First-principles data

monoclinic Ta₂NbC₂ (C2/c), neutral missing carbon atom
functional: r²SCAN
vacancy formation energy of the most electronegative element: 2.23 eV
change in total supercell magnetisation on introducing a vacancy: 0.00 μ_B

hexagonal Cr₅N₆ (P6₃/mcm), neutral missing nitrogen atom
functional: r²SCAN
vacancy formation energy of the most electronegative element: 1.41 eV
change in total supercell magnetisation on introducing a vacancy: 1 μ_B

NbGe2 (P6222), neutral Ge vacancy
functional: r²SCAN
vacancy formation energy of the most electronegative element: 1.32 eV
change in total supercell magnetisation on introducing a vacancy: 0.00 μ_B

hexagonal Ru₂B₃ (P6₃/mmc), neutral missing boron atom
functional: r²SCAN
vacancy formation energy of the most electronegative element: 0.71 eV
change in total supercell magnetisation on introducing a vacancy: 0.00 μ_B

Cd6SnO8 (Fm-3m), neutral O vacancy
functional: r²SCAN
vacancy formation energy of the most electronegative element: 2.61 eV
change in total supercell magnetisation on introducing a vacancy: 0.00 μ_B

orthorhombic NiPdSi₂ (Pmc2₁), neutral missing silicon atom
functional: r²SCAN
vacancy formation energy of the most electronegative element: 1.10 eV
change in total supercell magnetisation on introducing a vacancy: 0.00 μ_B

monoclinic Sb₂OSe₂ (C2/m), neutral missing oxygen atom
functional: r2SCAN+rVV10
vacancy formation energy of the most electronegative element: 3.39 eV
change in total supercell magnetisation on introducing a vacancy: 0.00 μ_B

orthorhombic Zr₆O₂N (Pnnm), neutral missing oxygen atom
functional: r²SCAN
vacancy formation energy of the most electronegative element: 5.81 eV
change in total supercell magnetisation on introducing a vacancy: 0.00 μ_B

tetragonal Ba₃Hf₂O₇ (I4/mmm), neutral missing oxygen atom
functional: r²SCAN
vacancy formation energy of the most electronegative element: 6.74 eV
change in total supercell magnetisation on introducing a vacancy: 0.00 μ_B

cubic MgO (Fm3̄m), neutral missing oxygen atom
functional: r²SCAN
vacancy formation energy of the most electronegative element: 7.40 eV
change in total supercell magnetisation on introducing a vacancy: 0.00 μ_B

tetragonal TaNb₈ (I4/mmm), neutral missing niobium atom
functional: r²SCAN
vacancy formation energy of the most electronegative element: 2.96 eV
change in total supercell magnetisation on introducing a vacancy: 0.00 μ_B

monoclinic Ti₅NbC₄ (C2/m), neutral missing carbon atom
functional: r²SCAN
vacancy formation energy of the most electronegative element: 1.36 eV
change in total supercell magnetisation on introducing a vacancy: -0.48 μ_B

inverse spinel Zn₂SnO₄ (P4₁22), neutral missing oxygen atom
functional: HSE06
vacancy formation energy of the most electronegative element: 4.16 eV
change in total supercell magnetisation on introducing a vacancy: 0.00 μ_B

orthorhombic YTa₂N₄ (Cmcm), neutral missing nitrogen atom
functional: r²SCAN
vacancy formation energy of the most electronegative element: 3.28 eV
change in total supercell magnetisation on introducing a vacancy: 0.00 μ_B

tetragonal TaPd₅Au₂ (I4/mmm), neutral missing gold atom
functional: r²SCAN
vacancy formation energy of the most electronegative element: 1.04 eV
change in total supercell magnetisation on introducing a vacancy: 0.00 μ_B